Computed values

* tetragonal WB (001)/trigonal Ti6O (10-10) junction: r2SCAN+rVV10 work of separation 4.41 J/m², shortest distance across 2.13 Å, contact potential 1.48 eV
* Im-3m Ta(110) on Cmcm BaPdS2(110): r2SCAN+rVV10 with HSE06 band edges (remark: this method failed a lab check: a barrier's change between two metals on one substrate) electron barrier -0.146 eV, hole barrier 1.35 eV
* In2Ca6O (Fm-3m): r2SCAN (remark: the magnetic order is undecided) largest atomic moment 0.16 μB, magnetisation 0.08 T, size of the spin polarisation at Fermi level 53 %
* P-3m1 Ba3MgNb2O9(10-12) on R3m MoS2(0001), fit 2: r2SCAN+rVV10 with HSE06 band edges valence offset (film less substrate) -1.50 eV, conduction offset (film less substrate) 1.35 eV
* Fm-3m Al(111) on Pnna BiNbO4(010): r2SCAN+rVV10 shortest distance across 1.75 Å, interface dipole 0.842 eV
* triclinic Te3SeO8 (001)/orthorhombic BiNbO4 (110) junction: r2SCAN+rVV10 work of separation 0.465 J/m², shortest distance across 2.28 Å, interface dipole 0.00969 eV
* hexagonal MnBi (10-10)/α-Al (111) junction: r2SCAN+rVV10 work of separation 1.04 J/m², shortest distance across 2.69 Å, contact potential 0.248 eV
* Ni6Fe5Ge (Immm): r2SCAN energy of formation -0.12 eV per atom
* ML GeS supported on Ta2Se: r2SCAN+rVV10 unrelaxed work of separation 0.344 J/m², spacing 3.17 Å, work function of the contact 3.81 eV, change of vacuum level on adding the sheet 0.177 eV
* face-centered cubic Ag (111)/quartz-type AlAsO4 (0001) junction: r2SCAN+rVV10 shortest distance across 2.32 Å, interface dipole -0.261 eV
* P-62m Pt2Ge(10-10) on Fm-3m CoSi2(110), fit 3: r2SCAN+rVV10 work of separation 3.32 J/m², shortest distance across 2.34 Å, contact potential 0.103 eV
* cubic GaN (110)/hexagonal MoTe2 (0001) junction: r2SCAN+rVV10 work of separation 0.495 J/m², shortest distance across 3.03 Å, interface dipole 0.658 eV
* hexagonal SrTa4O11 (10-12) on top of ilmenite-type CaSnO3 (01-12): r2SCAN+rVV10 with HSE06 band edges valence offset (film less substrate) 0.289 eV, conduction offset (film less substrate) 0.398 eV
* B1 NaI (110) on top of orthorhombic Sr2PdO3 (001): r2SCAN+rVV10 with HSE06 band edges valence offset (film less substrate) -1.13 eV, conduction offset (film less substrate) 1.31 eV
* hexagonal MoN (10-10)/rhombohedral NaHoS2 (10-14) junction: r2SCAN+rVV10 (remark: this method failed a lab check: work of separation) work of separation 1.06 J/m²
* orthorhombic SiS2 (100) on top of hexagonal SrIn2P2 (0001): r2SCAN+rVV10 with HSE06 band edges valence offset (film less substrate) -2.88 eV, conduction offset (film less substrate) -0.00919 eV
* P-3m1 Ag2F(10-10) on Fd-3m ZnGa2O4(100): r2SCAN+rVV10 shortest distance across 1.95 Å, interface dipole -1.68 eV
* NbSi2 on InGaAs2(001): r2SCAN interface energy 1.44 J/m²
* P63/mmc Zr(0001) on Pnnm FeP2(001): r2SCAN+rVV10 (remark: this method failed a lab check: work of separation) work of separation 4.48 J/m²
* monolayer α-In2Se3 (octahedral In down) on Sb(01-12): r2SCAN+rVV10 with HSE06 band edges (remark: this method failed a lab check: a barrier's change between two contacts, against spectra) electron barrier -0.361 eV, hole barrier 1.90 eV
* orthorhombic SrBi2Ta2O9 (100) on top of cubic BN (100): r2SCAN+rVV10 with HSE06 band edges valence offset (film less substrate) -0.752 eV, conduction offset (film less substrate) -2.81 eV
* face-centered cubic Au (111) on top of monoclinic ZrSe3 (001): r2SCAN+rVV10 with HSE06 band edges (remark: this method failed a lab check: a barrier's change between two metals on one substrate) electron barrier 0.234 eV, hole barrier 0.712 eV
* InTi6Sb (Pm-3): r2SCAN volume 18.2 Å³ per atom
* Au3Y2La (P21/m): r2SCAN density 10.03 g/cm³, energy above competing phases 7 meV/atom, cohesive energy 4.67 eV/atom, states at Fermi level 0.70 per eV per atom